Calculated properties

AlAs₂Ga₂Sb (Imm2) was studied in DFT-PBEsol, where its calculated largest energy gap near the Fermi level equals 0.404 eV and its calculated HOMO-LUMO gap equals 0.404 eV.
Within DFT-PBEsol, SnGe5 (Imm2) is found to have a formation energy of 0.02 eV per atom.
A neutral carbon vacancy (site 3 of 3) in ordered Na₀.₅Li₀.₅C (C2) (supercell of 24 atoms) was studied in PBE0@PBE (remark: doubtful), where its calculated largest energy gap near the Fermi level equals 2.564 eV.
The (111) surface of γ′-Ni3Al (Pm-3m) (8.1 Å film) was studied in optB88-vdW, where its DOS within ~0.2 eV of E_F equals 1.014 states/eV per atom, its spin polarisation in the vicinity of the Fermi level equals -35.60 % and its largest atomic spin magnetic moment equals 0.246 μB.